DFT results

HSE06 gives S at the Te position in InAgSeTe [No. 160] (1 in 7) a N(E) within ~0.4 eV of E<sub>F</sub> of 0.163 states/eV per atom.